Calculations on BaPbHfZrO6 in Pmmm with PBE0 (remark: doubtful: it includes the strain energy of another functional's geometry) yield a mixing energy relative to BaPbHf2O6 and BaPbZr2O6 in the P4/mmm structure of 0.198 meV atom⁻¹.